{"formula": "clean RuAl(110) surface", "case": "surface Al atom (bonded to 6 Ru and 2 Al, and to O of the adsorbate; level with the adsorbate-free surface's top heavy atom) beside reacted SOCl2 (split into OS (on Al and Ru) and 2 × Cl (on Al and Ru)), surface concentration Γ = 1.00 nm⁻²", "xc": "RPBE ΔSCF on r2SCAN+rVV10 geometries", "remark": "its lab check passed, but had no case like this; other products may be lower", "Al 2p3/2 relative binding energy (substrate line set to zero) [eV]": 0.63}
{"formula": "surface-hydroxylated (0001) α-Al2O3 (areal density of bridging OH = 15.3 nm⁻²)", "case": "Al atom (in CH3AlCl; bonded to C and Cl, and to 3 O of the surface) of the adsorbed product of the step O-H* + AlMe2Cl → O-AlMeCl* + CH4, surface concentration Γ = 0.73 nm⁻²", "xc": "r2SCAN ΔSCF on r2SCAN+rVV10 geometries", "remark": "its lab check passed, but had no case like this; the product may have lower forms", "Al 2p3/2 relative binding energy (substrate line set to zero) [eV]": 0.28, "Al 2p3/2 initial-state shift vs. the substrate line [eV]": 0.10, "final-state contribution to the Al 2p3/2 core-level shift relative to the substrate peak [eV]": 0.18}
{"formula": "AlN(0001) surface with three F atoms per four surface Al atoms", "case": "Al atom (in C2H6Al; bonded to 2 C, and to 2 F of the surface) of reacted AlMe2Cl (split into C2H6Al (on Al and F) and Cl (on Al)), surface concentration Γ = 1.00 nm⁻²", "xc": "PBEsol ΔSCF on r2SCAN+rVV10 geometries", "remark": "not checked against measurements; the slab has an unscreened polarization field; other products may be lower", "Al 2p3/2 XPS chemical shift vs. gas-phase Al(CH3)2Cl (its Al bonded to 2 C and Cl) [eV]": 0.93}
{"formula": "clean NiAl(110) surface", "case": "surface Al atom (bonded to 6 Ni and 4 Al, and to O of the adsorbate; 0.1 Å above the adsorbate-free surface's top heavy atom; one of 2 alike) beside reacted CO2 (split into O (on Al and Ni) and CO (on Ni)), surface concentration Γ = 1.08 nm⁻²", "xc": "r2SCAN ΔSCF on r2SCAN+rVV10 geometries", "remark": "its lab check passed, but had no case like this; other products may be lower", "Al 2p3/2 relative binding energy (substrate line set to zero) [eV]": 0.41, "Al 2p3/2 initial-state shift vs. the substrate line [eV]": 0.45, "final-state contribution to the Al 2p3/2 core-level shift relative to the substrate peak [eV]": -0.04}